r2SCAN+rVV10 predicts that GaN in the flat-layer P6_3/mmc-type hexagonal structure (planarity imposed), with Ca on 16.7% and Zr on 16.7% of cation sites (in-plane lattice fixed to that of wurtzite (0001) at 0% biaxial strain, one Ga32Ca8Zr8N48 special quasirandom structure) has a mean net Bader charge of Ga of 1.64 e, a mean net Bader charge of Ca of 1.42 e, a mean net Bader charge of Zr of 2.31 e and a mean net Bader charge of N of -1.72 e.

r2SCAN+rVV10 gives beryllium- and germanium-codoped wurtzite GaN, with 25% and 25% of cation sites occupied, respectively (0 GPa, Ga24Be12Ge12N48 quasirandom supercell, single configuration) a mean net Bader charge of Ga of 1.66 e, a mean net Bader charge of Be of 1.73 e, a mean net Bader charge of Ge of 2.06 e and a mean net Bader charge of N of -1.78 e.

r2SCAN+rVV10 gives zinc- and hafnium-codoped wurtzite GaN, with 8.33% and 8.33% of cation sites occupied, respectively ((0001) layer biaxially strained by +2%, one Ga40Zn4Hf4N48 quasirandom cell, no configurational averaging) a mean net Bader charge of Ga of 1.65 e, a mean net Bader charge of Zn of 1.11 e, a mean net Bader charge of Hf of 2.35 e and a mean net Bader charge of N of -1.67 e.

r2SCAN+rVV10 gives t-Hf0.75Zr0.25O2:Ga (P42/nmc) with 12.5% Ga on the cation sublattice and 3.12% charge-compensating V_O on the O sublattice (0 GPa, Hf21Zr7Ga4O62 quasirandom supercell, single configuration) (remark: the tetragonal cell is distorted, and is tetragonal only on average) a mean net Bader charge of Ga of 1.98 e, a mean net Bader charge of Hf of 2.73 e, a mean net Bader charge of Zr of 2.69 e and a mean net Bader charge of O of -1.36 e.